With vdW-DF-cx, we obtain for a (0001)-oriented surface of Mg3Ag2Ga4Al2 [P-3m1] (film 12.2 angstroms in thickness) (remark: doubtful: it includes the strain energy of another functional's geometry) a specific surface energy of 0.90 J/m². With N12, we obtain for a neutral N interstitial in AlB3N4 [P-43m] (32-atom cell) a total spin magnetic moment of the cell of 1 μB and a maximum local spin moment of 0.306 μB. With mBEEF, we obtain for Cr substituting for Ta in KTaO3 [Pm-3m] (12.5% Cr) a calculated largest energy gap near the Fermi level of 0.435 eV and a calculated occupied-unoccupied gap of 0.435 eV. In the lab, KTaO3 (Pm-3m) shows a band gap of 3.5 eV (n-type). With BEEF-vdW, we obtain for substitutional gallium on the germanium site (next to 1 C) in ordered Ge2.5Si4.5C [Pmm2] (1/20 substitution) (remark: doubtful: it includes the strain energy of another functional's geometry) a substitution energy E_sub of 0.24 eV.